aqueous cleavage of the Si-O bond of Si(OSi(OH)3)2F-OSi(OH)3 (a cluster model of SiO2) by F⁻, explicit solvation by 3 further H2O, 1 mol dm⁻³ etchant, by an associative mechanism by ωB97M-V/C-PCM//B3LYP-D4 (remark: this method missed its lab check; the change with temperature is unreliable) → log10 of the Eyring rate per bond in s⁻¹ (80 °C, 1 mol/L of etchant) 2.1
Si nitride Si-N scission by HF (Si(OH)3-NHSiH3 cluster, aqueous phase), explicit solvation by 3 further H2O, 1 mol dm⁻³ etchant, by an associative mechanism by LC-ωPBE-D3(BJ)/SMD//B3LYP-D4 (remark: this method missed its lab check; the change with temperature is unreliable; ωB97M-V's Si-N barriers are far below those from measured etch rates) → log10 of the Eyring rate per bond in s⁻¹ (80 °C, 1 mol/L of etchant) 4.0